DFT results

triclinic BSeS in P1̄ by LDA → mean atomic volume 21 Å³ per atom
Ba2Mg2Sb3 in C2/m by PET-OMat-S (machine-learned potential) → lowest optical phonon frequency at Γ (imaginary shown as negative) 43.63 cm-1
tetragonal intermetallic Ba₂Zn₇Cd in P4̄m2, +1% [110] uniaxial strain by r2SCAN → unit-cell parameter a 4.533 Å, c-axis length 11.07 Å, calculated density 6.166 g/cc, mean nearest-neighbour distance 2.818 Å, d_min(Ba–first shell) 3.452 Å, maximum first-shell Ba–neighbour separation r_max 3.937 Å
hexagonal intermetallic URuGa in P6̄2m, +0.75% [0001] uniaxial strain by PBEsol → mean transverse strain ε_trans -0.359 %
Cu3Au-type PtNi₃ by PBEsol+SOC → magnetization M 0.5 Bohr magnetons per atom [experiment: saturation moment per atom = 0.415 μB (Cu3Au type, 0 K, ordered state)]
orthorhombic intermetallic Ti₂W₃Sn in Cmmm by PBEsol → calculated energy band gap 0.0 eV
tetragonal Sn₂SiPTe₂ in P4̄m2 by LAK → DOS within ~0.2 eV of E_F 0.480 states/eV per atom
monoclinic Y₃ScIn₄O₁₂ (yttrium scandium indium oxide) in Pm by PBEsol → electron band mass 0.39 m_0